When Sn4HgCd3Se4 in P3m1 is calculated with r2SCAN, the compression modulus is 12 GPa.
We ran PBEsol on TaCs3O8 in I-42m and found that its compression modulus is 30 GPa.
When BiCuBa in P-6m2 is calculated with PET-OMAD-S (machine-learned potential), the compression modulus is 40 GPa.
We ran PET-MAD-S 1.6 (machine-learned potential) on GaMg2La3 in P-3m1 and found that its compression modulus is 37 GPa.
When Na3LiBr4 in Pm-3m is calculated with LDA, the compression modulus is 28 GPa.
We ran PET-MAD-S 1.6+D3(BJ) (machine-learned potential) on GaInSTe in P-3m1 and found that its compression modulus is 29 GPa.
When Y2InGa in Amm2 is calculated with PET-OMAD-S (machine-learned potential), the compression modulus is 63 GPa.
When VTa2CN2 in Pm is calculated with PBEsol, the compression modulus is 293 GPa.
We ran EAM (force field) on Ag2CuNi9 in C2/m and found that its compression modulus is 123 GPa.
We ran PBEsol on Sr2Ra4Se3S3 in C2 and found that its compression modulus is 42 GPa.
When InV2N in P63/mmc is calculated with MACE-MPA-0 (machine-learned potential), the compression modulus is 111 GPa.
We ran PBEsol on PbCoTi2 in F-43m and found that its compression modulus is 135 GPa.
We ran HSE06 on Be4Na4As3P in Imm2 and found that its compression modulus is 49 GPa.
When GaZr4Si in I422 is calculated with MACE-MPA-0 (machine-learned potential), the compression modulus is 108 GPa.
When TiZr2S3H3I3 in Cm is calculated with HSE06+D3(BJ), the compression modulus is 56 GPa.
We ran PET-MAD-S 1.6 (machine-learned potential) on Al2GaP2Sb in P3m1 and found that its compression modulus is 68 GPa.
We ran PBEsol on Zn2Pt3PdSc4 in Cm and found that its compression modulus is 133 GPa.
We ran PBEsol on GaNbHf2 in P4/mmm and found that its compression modulus is 130 GPa.
When SnSc2Mg in P4/mmm is calculated with PBEsol, the compression modulus is 68 GPa.
We ran PET-OMat-S (machine-learned potential) on NiSrBa2O4 in C2/c and found that its compression modulus is 73 GPa.
When CuSi2P3 in Imm2 is calculated with PET-OMAD-S (machine-learned potential), the compression modulus is 102 GPa.
We ran SevenNet-0 (machine-learned potential) on Rb6Cs2TeSe3 in Fmm2 and found that its compression modulus is 13 GPa.
We ran PET-OMat-S (machine-learned potential) on Al2In3N3P2 in R3m and found that its compression modulus is 94 GPa.
We ran r2SCAN on TiSn3O8 in C222 and found that its compression modulus is 175 GPa.